Calculated properties

According to HSE06, the (11-20) surface of Pb4CdSTe4 (R-3m) (4.4 Å film) has an ionization potential of 5.26 eV.
According to HSE12s, the (010) surface of Ba2GeO2Te2 (P21/m) (12.8 Å film) has an ionization potential of 5.51 eV.
At the HSE06 level, orthorhombic BaCaSi(010) surface (Pnma) (12.5 Å film) shows an ionization potential of 2.93 eV.
According to HSE03, monoclinic CuAlSTe(010) surface (Cc) (11.9 Å film) has an ionization potential of 5.75 eV.
At the r²SCAN level, a neutral Se-on-S antisite (site 3 of 9) in a sheet of HfSn4S9Se (30-atom cell) shows an ionization potential of 6.50 eV.
According to HSE06, orthorhombic yttrium(III) selenide(001) surface (Fddd) (18.1 Å film) has an ionization potential of 5.72 eV.
According to r²SCAN, monoclinic Tl5BiSe4(010) surface (C2/m) (4.3 Å film) has an ionization potential of 4.40 eV.
At the HSE06 level, hexagonal YbCuBi(10-10) surface (P6_3mc) (4.0 Å film) shows an ionization potential of 4.02 eV.
At the rev-vdW-DF2 level, a 2D sheet of trigonal InGaSe2 (P3m1) (3 layers) (remark: doubtful) shows an ionization potential of 5.52 eV.
According to r2SCAN+rVV10, rhombohedral NiCuF6(11-20) surface (R-3) (4.9 Å film) has an ionization potential of 9.59 eV.
At the HISS+SOC level, a 2D sheet of monoclinic Al2Te5 (C2/m) (2 layers) shows an ionization potential of 5.35 eV.
At the PBEsol level, tetragonal CsAuH3(100) surface (I4/mmm) (9.3 Å film) shows an ionization potential of 5.08 eV.
According to LDA, the (11-20) surface of MgCd2STe2 (P3m1) (6.6 Å film) has an ionization potential of 5.79 eV.
At the LDA level, a sheet of ZrPt2Se4Te2 (Cm) (1 layer) (remark: doubtful) shows an ionization potential of 4.94 eV.
At the r²SCAN level, tetragonal Na4UO5(001) surface (I4/m) (6.9 Å film) shows an ionization potential of 4.12 eV.
According to r2SCAN+D3(BJ)-ATM, the (001) surface of BeP2 (P21/c) (10.3 Å film) has an ionization potential of 5.37 eV.